Computed values

CdAuSb (F-43m)
functional: PET-OMat-S (machine-learned potential)
volume: 25.1 Å³ per atom

Cr3WO12 (Pm)
functional: rev-vdW-DF2
hole mass (harmonic mean over directions): 2.085 m_e

PtMg (P213)
functional: PBE
density of states within about 0.2 eV of the Fermi level: 0.412 states/eV per atom

zinc-blende GaSb (F-43m)
functional: PET-OMat-S (machine-learned potential)
volume: 30.0 Å³ per atom

ordered Mg0.25Zn0.75O (I-42m)
functional: PBEsol
volume: 11.8 Å³ per atom

ZnCa3O4 (R-3m)
functional: r2SCAN
formation energy: -2.79 eV per atom

HfTaCN (R3m)
functional: LDA (VWN)
density of states within about 0.2 eV of the Fermi level: 0.293 states/eV per atom
mean Fermi velocity: 7.793 10⁵ m/s

zinc-blende CuCl (F-43m), -1% uniaxial strain along [001]
functional: RPBE
lowest optical phonon at the zone centre (negative if imaginary): 101.5 cm⁻¹